According to ωB97M-V/SMD//B3LYP-D4 with 12 explicit outer waters plus a DLPNO-CCSD(T) correction found without them, the acid dissociation [Si(C<sub>4</sub>H<sub>5</sub>O<sub>6</sub>)(OH)<sub>3</sub>] ⇌ [Si(C<sub>4</sub>H<sub>4</sub>O<sub>6</sub>)(OH)<sub>3</sub>]⁻ + H⁺ in water (ligand, in any protonation state: L-tartrate) (remark: the same calculation in ωB97M-V/SMD missed its lab check; the method's mean absolute error on like measurements is 1.9 log units) has an acid dissociation constant (pKa) at 25 °C of 3.9.

At the PBE0-D3(BJ)/SMD//B3LYP-D4 with no outer waters and a literature proton hydration energy level, the solution-phase equilibrium [GaF<sub>2</sub>(H<sub>2</sub>O)<sub>4</sub>]⁺ ⇄ [GaF<sub>2</sub>(OH)(H<sub>2</sub>O)<sub>3</sub>] + H⁺ (solvent: water) (remark: the same calculation in ωB97M-V/SMD missed its lab check; the method's mean absolute error on like measurements is 4.1 log units) shows an acid dissociation constant (pKa) at 25 °C of 5.7.

At the PBE0-D3(BJ)/SMD//B3LYP-D4 with no outer waters and a literature proton hydration energy level, the aqueous-phase deprotonation reaction [Cr(H<sub>2</sub>PO<sub>4</sub>)(H<sub>2</sub>O)<sub>5</sub>]²⁺ → [Cr(HPO<sub>4</sub>)(H<sub>2</sub>O)<sub>5</sub>]⁺ + H⁺ (ligand, in any protonation state: phosphate) (remark: the same calculation in ωB97M-V/SMD missed its lab check; the method's mean absolute error on like measurements is 4.1 log units) shows an acid dissociation constant (pKa) at 25 °C of -1.5.

At the LC-ωPBE-D3(BJ)/SMD//B3LYP-D4 with no outer waters and a literature proton hydration energy level, the aqueous equilibrium [WO2(C3H3O4)(OH)(H2O)] ⇌ [WO2(C3H2O4)(OH)(H2O)]⁻ + H⁺ (ligand, in any protonation state: malonate) (remark: the same calculation in ωB97M-V/SMD missed its lab check; the method's mean absolute error on like measurements is 4.1 log units) shows an acid dissociation constant (pKa) at 25 °C of -1.3.

According to ωB97M-V/SMD//B3LYP-D4 with no outer waters and a literature proton hydration energy, the acid dissociation [WO(C<sub>6</sub>H<sub>4</sub>O<sub>2</sub>)(OH)<sub>2</sub>(H<sub>2</sub>O)] ⇌ [WO<sub>2</sub>(C<sub>6</sub>H<sub>4</sub>O<sub>2</sub>)(OH)(H<sub>2</sub>O)]⁻ + H⁺ in water (ligand, in any protonation state: catecholate) (remark: this method missed its lab check; the method's mean absolute error on like measurements is 4.1 log units) has an acid dissociation constant (pKa) at 25 °C of -1.3 and a standard Gibbs free energy change for the reaction at 25 °C of -7.4 kJ mol⁻¹.

According to r²SCAN-D4/SMD//B3LYP-D4 with 12 explicit outer waters, the dissociation of aqueous [Cu(OH)2(H2O)3] into H⁺ and [Cu(OH)3(H2O)2]⁻ (remark: the same calculation in ωB97M-V/SMD missed its lab check; the method's mean absolute error on like measurements is 2.6 log units) has an acid dissociation constant (pKa) at 25 °C of 7.8.

According to PBE0-D3(BJ)/SMD//B3LYP-D4 with no outer waters and a literature proton hydration energy, In(OH)<sub>3</sub>(H<sub>2</sub>O)<sub>3</sub>(aq) = In(OH)<sub>4</sub>⁻ + 2 H<sub>2</sub>O + H⁺ (remark: the same calculation in ωB97M-V/SMD missed its lab check; the method's mean absolute error on like measurements is 4.1 log units) has an acid dissociation constant (pKa) at 25 °C of 7.0.

At the r²SCAN-D4/SMD//B3LYP-D4 with no outer waters and a literature proton hydration energy level, the formation of [Ir(OH)<sub>5</sub>(H<sub>2</sub>O)]²⁻(aq) and H⁺(aq) from [Ir(OH)<sub>4</sub>(H<sub>2</sub>O)<sub>2</sub>]⁻(aq) (remark: the same calculation in ωB97M-V/SMD missed its lab check; the method's mean absolute error on like measurements is 4.0 log units) shows an acid dissociation constant (pKa) at 25 °C of 14.8.

At the DLPNO-CCSD(T)/CBS//B3LYP-D4 plus ωB97M-V/SMD solvation with no outer waters and a literature proton hydration energy level, the reaction [ZrF(OH)(H<sub>2</sub>O)<sub>6</sub>]²⁺ ⇌ [ZrF(OH)<sub>2</sub>(H<sub>2</sub>O)<sub>4</sub>]⁺ + H<sub>2</sub>O + H⁺ in aqueous solution (remark: the same calculation in ωB97M-V/SMD missed its lab check; the method's mean absolute error on like measurements is 4.4 log units) shows an acid dissociation constant (pKa) at 25 °C of -1.8.

At the ωB97M-V/SMD//B3LYP-D4 with no outer waters and a literature proton hydration energy level, the aqueous-phase deprotonation reaction [Ru(HSO<sub>4</sub>)(H<sub>2</sub>O)<sub>5</sub>]²⁺ → [Ru(SO<sub>4</sub>)(H<sub>2</sub>O)<sub>5</sub>]⁺ + H⁺ (ligand, in any protonation state: sulfate) (remark: this method missed its lab check; the method's mean absolute error on like measurements is 4.1 log units) shows an acid dissociation constant (pKa) at 25 °C of -11.8 and a standard Gibbs free energy change for the reaction at 25 °C of -67.1 kJ mol⁻¹.

According to ωB97M-V/C-PCM//B3LYP-D4 with no outer waters and a literature proton hydration energy, the aqueous equilibrium C6H22N4⁴⁺ ⇌ C6H21N4³⁺ + H⁺ (ligand, in any protonation state: triethylenetetramine) (remark: the same calculation in ωB97M-V/SMD missed its lab check) has an acid dissociation constant (pKa) at 25 °C of -5.9.

According to ωB97M-V/C-PCM//B3LYP-D4 with no outer waters and a literature proton hydration energy, the formation of [TeOF<sub>6</sub>]²⁻(aq) and H⁺(aq) from [TeF<sub>6</sub>(OH)]⁻(aq) (remark: the same calculation in ωB97M-V/SMD missed its lab check) has an acid dissociation constant (pKa) at 25 °C of 3.0.

According to PBE0-D3(BJ)/SMD//B3LYP-D4 with no outer waters and a literature proton hydration energy, [Si(C<sub>2</sub>HO<sub>4</sub>)(OH)<sub>3</sub>(H<sub>2</sub>O)] = [Si(C<sub>2</sub>O<sub>4</sub>)(OH)<sub>3</sub>]⁻ + H<sub>2</sub>O + H⁺ in water (ligand, in any protonation state: oxalate) (remark: the same calculation in ωB97M-V/SMD missed its lab check; the method's mean absolute error on like measurements is 4.1 log units) has an acid dissociation constant (pKa) at 25 °C of -5.5.

At the r²SCAN-D4/SMD//B3LYP-D4 with no outer waters and a literature proton hydration energy level, the loss of H⁺ from H<sub>2</sub>S to give HS⁻ in water (ligand, in any protonation state: sulfide) (remark: the same calculation in ωB97M-V/SMD missed its lab check; the method's mean absolute error on like measurements is 3.4 log units) shows an acid dissociation constant (pKa) at 25 °C of 14.6.

According to r²SCAN-D4/SMD//B3LYP-D4 with 12 explicit outer waters, the loss of H⁺ from C<sub>3</sub>H<sub>4</sub>N<sub>2</sub> to give C<sub>3</sub>H<sub>3</sub>N<sub>2</sub>⁻ in water (ligand, in any protonation state: imidazole) (remark: the method's mean absolute error on like measurements is 2.0 log units) has an acid dissociation constant (pKa) at 25 °C of 13.9.

At the ωB97M-V/SMD//B3LYP-D4 with 12 explicit outer waters level, the aqueous equilibrium [Fe(CH3N5)(OH)(H2O)4]²⁺ ⇌ [Fe(CH3N5)(OH)2(H2O)3]⁺ + H⁺ (ligand, in any protonation state: 5-aminotetrazolate) (remark: this method missed its lab check; the method's mean absolute error on like measurements is 1.6 log units) shows an acid dissociation constant (pKa) at 25 °C of 3.9 and a standard Gibbs free energy change for the reaction at 25 °C of 22.2 kJ mol⁻¹.